First-principles data

| formula | symmetry | functional | result |
|---|---|---|---|
| ScPdIn5 | P4/mmm | r2SCAN | mean Bader charge (Sc) 1.39 e; mean Bader charge (Pd) -0.86 e; mean Bader charge (In) -0.11 e |
| Ti2Pd2SnGe | No. 6 | r2SCAN | mean Bader charge (Ti) 1.49 e; mean Bader charge (Pd) -1.34 e; mean Bader charge (Sn) -0.03 e; mean Bader charge (Ge) -0.27 e |
| SrCaAu2Ge2 | No. 164 | r2SCAN | mean Bader charge (Sr) 1.44 e; mean Bader charge (Ca) 1.46 e; mean Bader charge (Au) -1.07 e; mean Bader charge (Ge) -0.38 e |
| TiFePt3 | No. 15 | r2SCAN | mean Bader charge (Ti) 1.62 e; mean Bader charge (Fe) 0.69 e; mean Bader charge (Pt) -0.77 e |
| C13H11CdNO7 | No. 2 | r2SCAN+rVV10 | mean Bader charge (N) -1.38 e; mean Bader charge (H) 0.30 e; mean Bader charge (Cd) 1.45 e; mean Bader charge (C) 0.41 e; mean Bader charge (O) -1.26 e |
| Ag2SF | No. 74 | r2SCAN | mean Bader charge (Ag) 0.68 e; mean Bader charge (S) -0.59 e; mean Bader charge (F) -0.77 e |
| CaPt4Tl | F-43m | r2SCAN | mean Bader charge (Ca) 1.45 e; mean Bader charge (Pt) -0.48 e; mean Bader charge (Tl) 0.46 e |
| Na2TlCeI6 | R3 | r2SCAN+U | mean Bader charge (Na) 0.87 e; mean Bader charge (Tl) 0.63 e; mean Bader charge (Ce) 1.88 e; mean Bader charge (I) -0.71 e |
| C24H26N4O4 | No. 2 | r2SCAN+rVV10 | mean Bader charge (C) 0.28 e; mean Bader charge (H) 0.03 e; mean Bader charge (O) -1.14 e; mean Bader charge (N) -0.73 e |
| C10H16Cu2I2NP | P-1 | r2SCAN+rVV10 | mean Bader charge (N) -1.32 e; mean Bader charge (H) 0.04 e; mean Bader charge (Cu) 0.38 e; mean Bader charge (C) -0.09 e; mean Bader charge (P) 1.70 e; mean Bader charge (I) -0.48 e |
| BaIn2P2 | No. 194 | r2SCAN+rVV10 | mean Bader charge (Ba) 1.31 e; mean Bader charge (In) 0.63 e; mean Bader charge (P) -1.29 e |
| K2HfSnTe4 | No. 10 | r2SCAN+rVV10 | mean Bader charge (K) 0.78 e; mean Bader charge (Hf) 1.86 e; mean Bader charge (Sn) 0.77 e; mean Bader charge (Te) -1.05 e |
| BaZr3Se6 | No. 11 | r2SCAN+rVV10 | mean Bader charge (Ba) 1.41 e; mean Bader charge (Zr) 1.88 e; mean Bader charge (Se) -1.18 e |
| C7H5N3O | No. 14 | r2SCAN+rVV10 | mean Bader charge (C) 0.39 e; mean Bader charge (H) 0.21 e; mean Bader charge (O) -0.72 e; mean Bader charge (N) -1.03 e |
| Co2Te3Se | No. 12 | r2SCAN+rVV10 | mean Bader charge (Co) 0.20 e; mean Bader charge (Te) 0.00 e; mean Bader charge (Se) -0.41 e |
| Nb4SnC2N | No. 187 | r2SCAN | mean Bader charge (Nb) 1.52 e; mean Bader charge (Sn) -0.63 e; mean Bader charge (C) -1.90 e; mean Bader charge (N) -1.65 e |
| Zr2IrPd | No. 11 | r2SCAN | mean Bader charge (Zr) 1.67 e; mean Bader charge (Ir) -2.00 e; mean Bader charge (Pd) -1.34 e |
| PbIn2Br8 | No. 15 | r2SCAN+rVV10 | mean Bader charge (Pb) 1.22 e; mean Bader charge (In) 1.46 e; mean Bader charge (Br) -0.52 e |
| K3H5P4O14 | No. 15 | r2SCAN | mean Bader charge (K) 0.90 e; mean Bader charge (H) 0.67 e; mean Bader charge (P) 3.86 e; mean Bader charge (O) -1.53 e |
| FeNi2CuN | No. 123 | r2SCAN | mean Bader charge (Fe) 0.79 e; mean Bader charge (Ni) 0.32 e; mean Bader charge (Cu) -0.08 e; mean Bader charge (N) -1.34 e |
| Ba2Ag7Zn2 | No. 12 | r2SCAN | mean Bader charge (Ba) 1.27 e; mean Bader charge (Ag) -0.39 e; mean Bader charge (Zn) 0.08 e |
| Ba2Ni5Ge3 | No. 72 | r2SCAN | mean Bader charge (Ba) 1.30 e; mean Bader charge (Ni) -0.31 e; mean Bader charge (Ge) -0.35 e |
| EuPaAs2 | R-3m | r2SCAN+rVV10 | mean Bader charge (Eu) 1.38 e; mean Bader charge (Pa) 1.83 e; mean Bader charge (As) -1.61 e |
| Y2ScZnO | No. 123 | r2SCAN | mean Bader charge (Y) 1.36 e; mean Bader charge (Sc) 1.19 e; mean Bader charge (Zn) -2.30 e; mean Bader charge (O) -1.61 e |